We ran ωB97M-V//ωB97X-D3(BJ) on electron-impact ion-pair formation from gas-phase COBr2 giving COBr⁺ and Br⁻ (remark: not checked against measurements) and found that its 0 K thermochemical limit for the reaction is 7.38 eV. We ran LAK on r2SCAN geometries on an O atom (bonded to 2 In and 2 Ga; 3.12 Å from the defect) at an O vacancy holding one H (charge +1; as H on metal; the missing O was bonded to 2 In and 1 Ga; nearest metals Ga at 1.9 Å, In at 2.0 Å, In at 2.1 Å, Ga at 3.4 Å and In at 3.6 Å) in In-Ga-O in the amorphous phase (In:Ga at. ratio 2:1) (remark: such values missed their lab check; a learned potential made the glass) and found that its C_Q (e²qQ/h) of ¹⁷O is 2.91 MHz. We ran scalar-relativistic PBE0 on a single gas-phase pair of neutral Mg and Ca atoms (b = 0 trajectory on the lowest electronic state found, as a function of relative translational energy) (remark: not checked against measurements) and found that its classical turning point at 1000 eV is 0.4175 Å and its classical turning point at 3000 eV is 0.2554 Å. When the elementary step CH3C(CH)OH* + * → CH3C(CH)O* + H* on CoSi2(111) with Si termination is calculated with RPBE//rev-vdW-DF2, the E_a from the adsorbed reactant is 0.52 eV. When an isolated pair of neutral Se and Br atoms (lowest electronic state found, relative to the separate atoms) is calculated with scalar-relativistic LDA (remark: not checked against measurements), the V(r = 2.2 Å) is -3.507 eV. We ran PBEsol + Landauer transport on interstitial-site O at the 64° asymmetric boundary joining (8 -9 1 12) and (3 2 -5 -18) grain surfaces in Ru (hcp) (159 sites prescreened with a machine-learned potential, this one at rank 3 from the most stable, 0.8 solute atoms per square nanometre) (remark: the same calculation in r2SCAN missed its lab check on pure metals' clean boundaries) and found that its RA_doped − RA_clean is 0.010 fΩ m², its areal resistance is 0.701 fΩ m², its average reflection probability R for electrons incident from the (8 -9 1 12) grain is 53.7 %, its average reflection probability R for electrons incident from the (3 2 -5 -18) grain is 55.6 % and its Landauer conductance per unit cross-sectional area is 0.7790 ×10¹⁵ S/m². We ran r²SCAN on a •N=Si2 center near the Si3N4 interface with polar GaN surfaces (2.7 Å into the amorphous Si3N4 from interface 1, the Ga face, (0001), of GaN against Si3N4, total charge 0, reaction: N-H + H′2 → N-H′ + HH′) (remark: one path at one site in one model; the bonds that change differ from those named; more than one step, with one saddle converged; only H's modes are counted, with one too many at the saddle; not checked against measurements) and found that its ZPE correction to the forward barrier (H) is -0.052 eV, its forward-barrier shift from zero-point motion with deuterium is -0.037 eV, its zero-point contribution to the barrier of the back reaction with hydrogen is 0.007 eV, its zero-point correction to the reverse barrier with deuterium is 0.005 eV, its reaction-energy shift from zero-point motion for ¹H is -0.059 eV and its change in reaction energy due to zero-point energy, deuterated is -0.042 eV. We ran binary-encounter-Bethe (BEB) theory on Hartree-Fock orbitals with an ωB97M-V threshold on gaseous CH2NHMe (name: methylaminomethyl radical) (remark: not checked against measurements) and found that its Maxwellian electron-impact ionization rate coefficient at T_e = 2 eV is 5.8e-16 m³/s, its Maxwellian electron-impact ionization rate coefficient at T_e = 3 eV is 2.7e-15 m³/s, its Maxwellian electron-impact ionization rate coefficient at T_e = 5 eV is 1.3e-14 m³/s and its Maxwellian electron-impact ionization rate coefficient at T_e = 10 eV is 5.7e-14 m³/s.